Computed values

crystal & space group & system & method & result \\
\hline
Cu3Ge (tricopper germanide) & Pm-3m & (311) face, 11.0 Å film & r2SCAN+SOC & average DOS within approximately ±0.2 eV of the Fermi level 0.328 states/eV per atom \\
Co2Ag2Cu & - & thin film exposing the (001) face, about 11 Å thick (on the ordered crystal's own axes), with Ni for the outermost Ag & r²SCAN & average DOS within approximately ±0.2 eV of the Fermi level 0.768 states/eV per atom; spin polarisation near the Fermi level -67.40 %; maximum local spin moment 2.003 Bohr magnetons \\
Sr3Mg2Al4 & C2/m & (010) surface, 9.6 Å film & GGA-PBEsol & average DOS within approximately ±0.2 eV of the Fermi level 0.628 states/eV per atom \\
BaCd & - & (110) film, about 9 Å thick, with Ca for the outermost Ba & GGA-PBEsol & average DOS within approximately ±0.2 eV of the Fermi level 0.859 states/eV per atom \\
Hf4SbAsP2 & P-6m2 & (11-20) face, 5.6 Å film & GGA-PBEsol & average DOS within approximately ±0.2 eV of the Fermi level 0.384 states/eV per atom \\
Y8Al & I4/mmm & (110) face, 14.8 Å film & rMS-RPBEl & average DOS within approximately ±0.2 eV of the Fermi level 1.775 states/eV per atom \\
MoAs2 (molybdenum diarsenide) & Cmc21 & (110) face, 9.3 Å film & MS1 & average DOS within approximately ±0.2 eV of the Fermi level 0.608 states/eV per atom \\
WMoIrAg & Pmma & - & GGA-PBEsol & average DOS within approximately ±0.2 eV of the Fermi level 0.589 states/eV per atom; Voigt–Reuss–Hill shear modulus 122.7 GPa; E_Hill 320.7 GPa; Poisson's ratio from the Hill-averaged bulk and shear moduli 0.307; longitudinal sound velocity v_l (polycrystalline) 5.254 km/s; shear sound speed (polycrystalline) 2.773 km/s \\
Ti8C2N & C2/m & (001) face, 4.5 Å film & GGA-PBEsol & average DOS within approximately ±0.2 eV of the Fermi level 1.423 states/eV per atom \\
MgScAu2Si2 & P-6m2 & - & r²SCAN & average DOS within approximately ±0.2 eV of the Fermi level 0.304 states/eV per atom \\
WRuCu2Al6 & Amm2 & (010) face, 8.5 Å film & LDA & average DOS within approximately ±0.2 eV of the Fermi level 0.481 states/eV per atom \\
CrRh2Te4 & C2/m & (110) face, 11.3 Å film & r²SCAN & average DOS within approximately ±0.2 eV of the Fermi level 0.357 states/eV per atom; spin polarisation near the Fermi level 67.93 %; maximum local spin moment 3.717 Bohr magnetons \\
Ti3MoCo2Si3 & Amm2 & (010) face, 10.7 Å film & GGA-PBEsol & average DOS within approximately ±0.2 eV of the Fermi level 0.822 states/eV per atom \\
Sc5HfN4 & - & thin film exposing the (100) face, about 13 Å thick (on the ordered crystal's own axes) & GGA-PBEsol & average DOS within approximately ±0.2 eV of the Fermi level 0.472 states/eV per atom \\
BaYCo4P4 & P4/mmm & (101) face, 10.6 Å film & GGA-PBEsol & average DOS within approximately ±0.2 eV of the Fermi level 0.611 states/eV per atom \\
CaZn2GaSi & I-4m2 & - & LDA & average DOS within approximately ±0.2 eV of the Fermi level 0.237 states/eV per atom \\
LaPdNiGe2 & P4/nmm & (100) face, 6.3 Å film & r²SCAN & average DOS within approximately ±0.2 eV of the Fermi level 0.703 states/eV per atom \\
Au4Si & C2221 & (001) surface, 7.8 Å film & LDA & average DOS within approximately ±0.2 eV of the Fermi level 0.355 states/eV per atom \\
HfPd4Al3 & R-3m & - & GGA-PBEsol & average DOS within approximately ±0.2 eV of the Fermi level 0.474 states/eV per atom; Voigt–Reuss–Hill shear modulus 34.25 GPa; E_Hill 96.25 GPa; elastic modulus C11 229.9 GPa; elastic modulus C12 139.6 GPa; elastic modulus C13 139.7 GPa \\
Nb2FePd & P4/mmm & (110) face, 4.0 Å film & r²SCAN & average DOS within approximately ±0.2 eV of the Fermi level 0.930 states/eV per atom \\
Ta2MoN3 & Pmc21 & (010) face, 8.9 Å film & r²SCAN & average DOS within approximately ±0.2 eV of the Fermi level 0.564 states/eV per atom \\
BaPtGa & P4/nmm & (100) surface, 6.9 Å film & HSE & average DOS within approximately ±0.2 eV of the Fermi level 0.479 states/eV per atom \\
Nb4CuGaC2 & P-6m2 & (11-20) face, 7.8 Å film & GGA-PBEsol & average DOS within approximately ±0.2 eV of the Fermi level 0.645 states/eV per atom \\
L10 FeNi & - & (110) face, 3.5 Å film & r²SCAN & average DOS within approximately ±0.2 eV of the Fermi level 0.895 states/eV per atom; spin polarisation near the Fermi level -68.83 %; maximum local spin moment 3.089 Bohr magnetons \\